overlayer of NO species on the ScSi(010) slab terminated by both Sc and Si atoms (bulk axes c < a < b), 1.16 nm² cell | optB88-vdW//rev-vdW-DF2 (remark: not checked against measurements; the surface itself rearranges; lies above a mixture of thinner and denser layers in rev-vdW-DF2; the program warned about an electronic state) | mean adsorption energy per adsorbate (negative if bound) (5.2 per nm²): -3.49 eV
Ni7Lu3B2 (P63/mmc), r2SCAN structure | LAK | ballistic conductance per area (across the (0001) plane): 0.531 ×10¹⁵ S/m² | ballistic conductance per area (across the (10-10) plane): 0.327 ×10¹⁵ S/m² | ballistic conductance per area (across the (11-20) plane): 0.332 ×10¹⁵ S/m² | ballistic conductance per area (across the (10-11) plane): 0.364 ×10¹⁵ S/m²
monoclinic HfO2 (P21/c), Sn on Hf's site next to a vacancy of O, on the O site with 3 Hf neighbours at a mean 2.08 Å, net spin 1 μB at charge -1 and 0 μB at charge -2 | HSE06 hybrid DFT (remark: the host also self-traps holes; such values missed their lab check) | emission width at 0 K (hole capture at charge -2): 0.46 eV
β-Si3N4 (P63/m), N-site S, on the N site with 3 Si neighbours at a mean 1.74 Å, net spin 0 μB at charge -1 and 1 μB at charge -2, in a metastable form at charge -1 | r2SCAN + one-dimensional multiphonon theory with HSE06 coupling (remark: it has rearranged away from the named sites; one charge is never the lowest (negative U); from an extrapolated curve; such values missed their lab check badly, and real capture can be far faster) | direct multiphonon capture cross-section at 300 K (electron capture at charge -1): 2.9e-17 cm²
Si2N2O on a Si(001) substrate, Si dangling bond (backed by three Si, a centre of the Pb family) near the interface, 0.8 Å into the Si from interface 1, total charge 0, reaction: Si-H + HF → Si-F + H2 | HSE06 hybrid DFT (remark: one path at one site in one model; an end point may not be fully relaxed; not checked against measurements) | energy of the final state relative to the neutral passivated site alone and HF in the gas: -0.05 eV | reaction energy from separated reactants to separated products: -0.69 eV
TS2 for cleavage of the Si–O bond of the SiO2 model cluster SiF3-OSi(OH)3 by HCl in water, 3 further explicit waters, etchant at 1 mol/L, its parts already together, associative path; at this point: H transfer | B3LYP-D4/C-PCM | Si-O distance (bond to the leaving group): 1.831 Å | magnitude of the imaginary frequency: 510 cm-1
bare Cu(111), reaction RuCp2 → C10H9Ru* + H* (by C-H scission; RuCp2 = bis(cyclopentadienyl)ruthenium) at a full inhibitor layer of aniline (bound by aniline → C6H6N* + ½ H2; 5.4 per nm²), 1.48 nm² cell | optB88-vdW//r2SCAN+rVV10 (remark: not checked against measurements; a surface atom is drawn up, over an unknown barrier; from a constrained structure, not a true saddle) | transition-state energy (relative to the separated reactants): 2.62 eV | activation barrier (from the adsorbed state): 3.19 eV | shift of the transition-state energy by the inhibitor (inhibited less uninhibited surface, each at its best site): 2.21 eV
Al3Sc (Pm-3m), free-standing 0.61 nm thick (100) film, 3 atomic layers, both faces Al-terminated, with 6 O atoms/nm² adsorbed in an ordered layer on the top face | r2SCAN meta-GGA (remark: this method missed its lab check on elements' work functions) | work function (mean of the top and bottom faces): 4.87 eV